Simulation summary

## monoclinic HfO₂ [P2₁/c, no. 14], Sn_{Hf}–Hᵢ, M_tot = 0 μ_B at q = +1, M_tot = 1 μ_B at q = 0
DD-r2SCAN results
remark: one charge is never the lowest (negative U); the host also self-traps holes; such values missed their lab check
vertical emission energy if radiative (hole capture at charge 0): 3.56 eV
vertical photoionization energy (hole release from charge +1): 6.22 eV